According to DFT (PBEsol), Mg4Rh8Al3Si (space group Pm-3m) has a heat of formation of -0.8 eV/atom.
At the DFT (PBEsol) level, Pb3Hg3SeTe4S (space group Cm) shows a heat of formation of -0.2 eV/atom.
At the PET-OMAD-S (machine-learned potential) level, Y6Rh4Zn5Au (space group Amm2) shows a heat of formation of -0.6 eV/atom.
At the hybrid DFT (HSE06) level, WMo2Ga (space group P42/mmc) shows a heat of formation of -0.1 eV/atom.
According to DFT (PBEsol), SrNi4P2 (space group Cmmm) has a heat of formation of -0.6 eV/atom.
According to hybrid DFT (HSE06), Ni7PtSn8 (space group P-3m1) (remark: doubtful: it includes the strain energy of another functional's geometry) has a heat of formation of -0.3 eV/atom.
At the r2SCAN+rVV10 level, KNa2P (space group Pmmn) shows a heat of formation of -0.4 eV/atom.
At the hybrid DFT (HSE06) level, CoAl3 (space group P42/mnm) (remark: doubtful: it includes the strain energy of another functional's geometry) shows a heat of formation of -0.3 eV/atom. In experiments on CoAl3 (phase not stated), the formation enthalpy is -0.395 eV/atom (298 K).
At the DFT (r2SCAN) level, Ta3W5 (space group P4/mmm) shows a heat of formation of -0.1 eV/atom.
According to hybrid DFT (HSE06), Y12SiGeTe6Se4 (space group C2/m) has a heat of formation of -1.7 eV/atom.
According to DFT (PBEsol), TaMoW2B2 (space group Cmmm) has a heat of formation of -0.4 eV/atom.
At the MACE-MPA-0 (machine-learned potential) level, Sc2ZnN (space group Cmcm) shows a heat of formation of -1.1 eV/atom.
According to DFT (PBEsol), Ba2YO3F (space group P4/nmm) has a heat of formation of -3.3 eV/atom.
According to DFT (r2SCAN), In6AlGaAs6P2 (space group I4/mmm) has a heat of formation of -0.1 eV/atom.
At the hybrid DFT (HSE06) level, Nb3CoBi (space group P21/m) shows a heat of formation of 0.1 eV/atom.
According to WC, BeHg3S4 (space group P-43m) (remark: doubtful: it includes the strain energy of another functional's geometry) has a heat of formation of -0.4 eV/atom.